First-principles data

We ran r2SCAN+rVV10 on Gd2GeAt2 [R-3m, rhombohedral] and found that its net magnetic moment μ is 0.00 μB per atom.
When Pa6CoCl15 [Im-3m, cubic] is calculated with r2SCAN+U+rVV10, the net magnetic moment μ is 0.09 μB per atom.
We ran r2SCAN+U+rVV10 on molybdenum tetrafluoride [Fmmm, orthorhombic] and found that its net magnetic moment μ is 0.00 μB per atom.
When CaGd2B10O19 [C2] is calculated with DFT (r2SCAN), the net magnetic moment μ is 0.44 μB per atom.
When UNa3I2Br6 [C2/m, monoclinic] is calculated with r2SCAN+U, the net magnetic moment μ is 0.08 μB per atom.
We ran DFT (r2SCAN) on IrTl2K2O6 [C2/m, monoclinic] and found that its net magnetic moment μ is 0.09 μB per atom.
We ran r2SCAN+U on Rb2Co[B6O7(OH)6]2·4H2O [P-1] and found that its net magnetic moment μ is 0.05 μB per atom.
We ran DFT (r2SCAN) on VCr3Al2 [P4mm] and found that its net magnetic moment μ is 0.07 μB per atom.